Computed values

crystal	space group	functional	result
C15H11CrNO3	P-1	r2SCAN + SOC	valence spin splitting 0.00 meV; valence spin splitting coefficient α 0.00 eV Å; conduction spin splitting 0.00 meV; conduction spin splitting coefficient α 0.00 eV Å
BaGaON	Pca21	r2SCAN + SOC	valence spin splitting 0.00 meV; conduction spin splitting 0.00 meV; conduction spin splitting coefficient α 0.05 eV Å
ScRhZn4	#216	r2SCAN + SOC	valence spin splitting 12 meV; conduction spin splitting 4 meV; conduction spin splitting coefficient α 0.10 eV Å
C13H11ClCuN3	#36	r2SCAN + SOC	valence spin splitting 11 meV; conduction spin splitting 0.00 meV
In4Br7	C2/c	r2SCAN + SOC	valence spin splitting 0.00 meV; valence spin splitting coefficient α 0.00 eV Å; conduction spin splitting 0.00 meV; conduction spin splitting coefficient α 0.00 eV Å
Li3BN2	P42/mnm	r2SCAN + SOC	valence spin splitting 0.00 meV; valence spin splitting coefficient α 0.00 eV Å; conduction spin splitting 0.00 meV; conduction spin splitting coefficient α 0.00 eV Å
Tl(HF)2(AsF6)	C2/m	r2SCAN + SOC	valence spin splitting 0.00 meV; valence spin splitting coefficient α 0.00 eV Å; conduction spin splitting 0.00 meV; conduction spin splitting coefficient α 0.00 eV Å
SrAcAlS4	P21/m	r2SCAN + SOC	valence spin splitting 0.00 meV; valence spin splitting coefficient α 0.00 eV Å; conduction spin splitting 0.00 meV; conduction spin splitting coefficient α 0.00 eV Å